Simulation summary

Crystal & Symmetry & System & Method & Remark & Result \\
\hline
F on O's site in amorphous In-Ga-Zn oxide (In:Ga:Zn = 3:1:2) & - & at an O site originally bonded to In at 2.10 Å, In at 2.18 Å, In at 2.21 Å, In at 2.27 Å & r²SCAN & a learned potential made the glass; not checked against measurements; one site in one model & energy change on filling the oxygen vacancy from ½F2 (charge 0 before and +1 after, Fermi level at the conduction band edge, negative if favourable) -5.43 eV; energy change on filling the oxygen vacancy from ½F2 (charge +2 before and +1 after, Fermi level at the conduction band edge, negative if favourable) -4.60 eV \\
amorphous HfO2 with 6.7 OH per nm² & - & (cyclopentadienyl)tris(dimethylamido)hafnium adsorbed on a full inhibitor layer of butyl(dimethylamino)dimethylsilane (bound by SiMe2(nBu)(NMe2) + H* → SiC6H15* + C2H7N; 2.5 per nm²), 1.19 nm² cell, gas at 10 Pa & transition-state theory on ωB97M-V//r2SCAN+rVV10 & not checked against measurements; one patch of a glass that a learned potential made; with estimated vibrations & lg θeq for molecular adsorption at 250 °C, with no reactions considered -7.6 \\
amorphous InGaZnO_x (In/Ga/Zn molar ratio 1/2/1) & - & Ga atom (bonded to 4 O; to 5 O without the defect; 2.16 Å from the defect) at an O vacancy (charge +2; the missing O was bonded to 1 In and 2 Ga; nearest metals In at 1.8 Å, Ga at 1.9 Å, Ga at 2.2 Å, Ga at 3.5 Å and Zn at 3.7 Å) & HSE06 on r2SCAN geometries & such values missed their lab check; a learned potential made the glass; includes a lasting rearrangement of the glass & C_Q (e²qQ/h) of ⁷¹Ga -11.3 MHz \\
C adatom on Si-terminated NbSi2(10-12) & - & - & rev-vdW-DF2 & - & minimum adsorbate–surface C–Si distance 1.86 angstrom; minimum adsorbate–surface C–Nb distance 2.41 angstrom \\
the gas-phase dissociation TiCp(NMe2)⁻ → Ti(NMe2)⁻ + Cp & - & - & ωB97M-V//ωB97X-D3(BJ) & not checked against measurements; a ground state's spin is unsure; more diffuse functions might bind the anion more & 0 K dissociation energy 3.62 eV \\
interstitial H in amorphous In-Zn oxide (In:Zn = 5:1) & - & 174-atom sample no. 4 & HSE06 & a learned potential made the glass; the activation energy is too high, to judge by measurements & long-range migration enthalpy Em from the ground-state site, q = +1 1.51 eV \\
β-Si3N4 & - & zirconium replacing silicon, charge -1, spin 1/2, about Cs symmetry, nucleus: Si with 4 N at 1.72 to 1.76 Å, 3.58 Å from the atom with the most spin, mean of 2 alike & DD-PBE0 on HSE06 geometries & the isotropic part lacks core polarization & isotropic ²⁹Si hyperfine parameter A_iso -4.83 MHz; anisotropic ²⁹Si hyperfine constant b (A∥ = a + 2b) -0.47 MHz \\
gas-phase reaction SiPh(OMe)3 → SiHPh(OMe)2 + HCHO & - & - & transition-state theory on r2SCAN-D4//PBE0-D3(BJ) & not checked against measurements & log10 of the HPL rate constant k∞ in s⁻¹ at 200 °C -19.9; log10 of the HPL rate constant k∞ in s⁻¹ at 300 °C -14.1; log10 of the HPL rate constant k∞ in s⁻¹ at 400 °C -10.1 \\
gas-phase reaction Mo(NtBu)2(NMe2)2 → Mo(NtBu)2(NMe2) + NMe2 & - & - & a collision-limit estimate on ωB97M-V//PBE0-D3(BJ) & not checked against measurements & maximum possible log10 k∞ at 200 °C, k∞ in s⁻¹ -12.8; maximum possible log10 k∞ at 300 °C, k∞ in s⁻¹ -7.0; maximum possible log10 k∞ at 400 °C, k∞ in s⁻¹ -3.0 \\
reaction 2 Al(CH3CH(CH2)CH3)3(g) + Ir(C2H4)2Cp(g) → IrAl(s) + AlCp(g) + 6 CH3C(CH2)CH3(g) + 2 C2H4(g) + 3 H2(g) & - & - & ωB97M(2) with measured sublimation enthalpies and rev-vdW-DF2's formation energy of the solid & the same calculation in ωB97M-V missed its lab check & reaction enthalpy at 298 K 3.73 eV \\
monoclinic Hf0.5Zr0.5O2, space group P21/c, with Ge substituted on 6.25% of the cation sublattice & - & εxx = εyy = 0% referred to the polar phase's (001) plane, this phase's own lowest-energy orientation, one SQS realization, Hf15Zr15Ge2O64 & r2SCAN+rVV10 & - & ECN(Ge) 5.6; average first-shell bond length of Ge 1.931 angstrom; ECN(Hf) 6.7; average first-shell bond length of Hf 2.128 angstrom; ECN(Zr) 6.6; average first-shell bond length of Zr 2.136 angstrom \\
CH3NCH(O)O(ads) → CH3N(ads) + HCOO(ads) on Cu(111) & - & - & harmonic transition-state theory on rev-vdW-DF2 & this method missed its lab check on barriers & log₁₀ of the forward rate constant kf (s⁻¹) at 200 °C 9.3; log₁₀ of the forward rate constant kf (s⁻¹) at 300 °C 10.0; log₁₀ of the forward rate constant kf (s⁻¹) at 400 °C 10.5; lg(k_rev/s⁻¹) at 300 °C, site-normalised, unit coverages -1.1 \\
pair of neutral Be and Cr atoms in vacuum & - & lowest potential curve found, separated-atom asymptote set to zero & scalar-relativistic LDA & not checked against measurements & V(r = 0.07 Å) 12032.3 eV; V(r = 0.1 Å) 7088.0 eV; V(r = 0.125 Å) 4980.5 eV; V(r = 0.15 Å) 3675.8 eV; V(r = 0.2 Å) 2172.0 eV; V(r = 0.25 Å) 1362.0 eV \\
the gas-phase dissociation Sn(CH2Ph)Cl3⁻ → SnCl3 + CH2Ph⁻ & - & - & ωB97M-V//ωB97X-D3(BJ) & not checked against measurements & 0 K dissociation energy 3.46 eV \\
bare (0001) face of ruthenium & - & reaction HfCp(NMe2)3 → Hf(C5H5)(NMe2)2* + NMe2* (HfCp(NMe2)3 = (cyclopentadienyl)tris(dimethylamido)hafnium) at a full inhibitor layer of butanethiol (bound by BuSH → C4H9S* + ½ H2; 5.7 per nm²), 1.57 nm² slab cell, gas phase at 10 Pa & transition-state theory on optB88-vdW//r2SCAN+rVV10 & not checked against measurements; a surface atom is drawn up, over an unknown barrier; from a constrained structure, not a true saddle; the final products' energy is unknown; the inhibitors move aside, over an unknown barrier; with estimated vibrations & log10 of the site-normalised net rate (s⁻¹) at 150 °C, parallel reactions not considered -94.1; log10 of the site-normalised net rate (s⁻¹) at 250 °C, parallel reactions not considered -77.5; log10 of the site-normalised net rate (s⁻¹) at 350 °C, parallel reactions not considered -66.1 \\
diamond (C) & - & substitutional nickel dopant, net magnetization 3 μB (q = -1), 2 μB (q = -2) & HISS & such values missed their lab check & full width at half maximum of the emission band at 0 K for electron capture at charge -1 0.21 eV; photoluminescence linewidth at 0 K for recombination of a valence-band hole with the defect in charge state -2 0.24 eV \\
splitting of Ni(PF3)2* into Ni(PF3)* + PF3* on the mixed nickel/silicon-terminated NiSi(111) surface & - & - & harmonic transition-state theory on rev-vdW-DF2 & this method missed its lab check on barriers & log₁₀ of the forward rate constant kf (s⁻¹) at 200 °C 8.8; log₁₀ of the forward rate constant kf (s⁻¹) at 300 °C 9.5; log₁₀ of the forward rate constant kf (s⁻¹) at 400 °C 10.0; lg(k_rev/s⁻¹) at 300 °C, site-normalised, unit coverages 5.2 \\
TiCl4 adsorbed at the bare (110) facet of NiAl & - & coverage 1.08 × 10¹⁴ cm⁻², molecular state & rev-vdW-DF2 & - & shortest Ti-Ni bond length between adsorbate and surface 2.26 angstrom \\
rock-salt MgO & - & interstitial hydrogen atom complexed with a magnesium-site vacancy, charge 0, spin 1/2, about C4v symmetry, nucleus: H with 1 O at 0.98 Å, part of the defect, 3.13 Å from the atom with the most spin & HSE06 & HSE06, which gave the structure, may spread the hole too far & A_iso(¹H) 0.04 MHz; ¹H anisotropic hyperfine constant b (A∥ = a + 2b) 2.08 MHz; Voronoi atomic spin population ρ -0.002 electrons \\
gaseous C6H5Cl & - & name: chlorobenzene & ωB97X-D3(BJ) & - & carbon–chlorine bond length 1.735 angstrom; distance between bonded carbon atoms 1.387 angstrom; carbon–hydrogen bond length 1.083 angstrom \\
an isolated pair of neutral Br and Hg atoms & - & lowest electronic state found, the interaction energy over the bare nuclei's repulsion & scalar-relativistic r2SCAN & not checked against measurements & Coulomb screening factor for atoms 2.4 Å apart -5.8e-05 \\
L12 Pt3Zn & Pm-3m & r2SCAN structure & r2SCAN+SOC & - & ⟨vF⟩ 4.30 ×10⁵ m/s \\
gas-phase dissociative electron attachment e⁻ + SiMe2(SiH3) → SiMe2⁻ + SiH3 & - & - & ωB97M-V//ωB97X-D3(BJ) & not checked against measurements & minimum energy thermochemically required for the reaction at 0 K 1.83 eV \\
Al-terminated Al3Ti(110) slab with one Zn atom substituted for Al in its uppermost atomic plane & - & - & rev-vdW-DF2 & this method missed its lab check on pure metals & reaction energy ΔE for host + Zn(s) → Zn-substituted host + Al(s) 0.27 eV; energy of segregation from the corresponding site 5.4 Å deep to this site (negative if favorable) -0.21 eV \\